Simulation summary

crystal  symmetry  system  functional  result
gamma-TaNO  -  -2.4% biaxial strain in the (001) plane  DFT-PBEsol  softest optical mode frequency at q = 0 (negative if unstable) 80.85 cm-1; mean electronic dielectric constant ε∞ 7.386; n_avg (long-wavelength limit, mean over directions) 2.718
rhombohedral Hf₂NbC₂  R3̄m  -  hybrid DFT (HSE06)  softest optical mode frequency at q = 0 (negative if unstable) 49.24 cm-1
stannite Cu₂CdSnSe₄  -  -3.6% biaxial strain in the (100) plane, other dimensions held  CHGNet 0.3.0 (machine-learned potential)  softest optical mode frequency at q = 0 (negative if unstable) 18.37 cm-1
MgZnAl  Imma  -  DFT-PBEsol  softest optical mode frequency at q = 0 (negative if unstable) 75.23 cm-1; electron-phonon interaction constant lambda 0.510; mean free path of electrons at 300 K 10.16 nm
orthorhombic Ba₃SnS₄  Pmm2  -  DFT-PBEsol  softest optical mode frequency at q = 0 (negative if unstable) 36.90 cm-1
orthorhombic HfWPt₄  Pmmm  -  DFT-PBEsol  softest optical mode frequency at q = 0 (negative if unstable) 75.63 cm-1
monoclinic Zn₃PdAg  C2/c  at 7.5 GPa  hybrid DFT (HSE06)  softest optical mode frequency at q = 0 (negative if unstable) 55.37 cm-1
monoclinic Cs₂CaCd₂Se₄  C2/m  -2% biaxial strain in the (010) plane  DFT-PBEsol  softest optical mode frequency at q = 0 (negative if unstable) 46.13 cm-1; mean electronic dielectric constant ε∞ 5.545; n_avg (long-wavelength limit, mean over directions) 2.355
hexagonal Mo₄ZnSiC₂  P6̄m2  -  PET-MAD-S 1.6 (machine-learned potential)  softest optical mode frequency at q = 0 (negative if unstable) 84.35 cm-1
tetragonal AlW₄  I4/m  -  MACE-MPA-0 (machine-learned potential)  softest optical mode frequency at q = 0 (negative if unstable) 119.6 cm-1
Zr2SnPtSe8  P3m1  -  rVV10  softest optical mode frequency at q = 0 (negative if unstable) 16.76 cm-1
Heusler VRu₂Ga  -  -  DFT-PBEsol  softest optical mode frequency at q = 0 (negative if unstable) 180.0 cm-1